## Mo₂WTaN₄ (P3̄m1, no. 164), at 6 GPa
LDA results
D(E) averaged from about 0.2 eV below to about 0.2 eV above EF: 0.321 states/eV per atom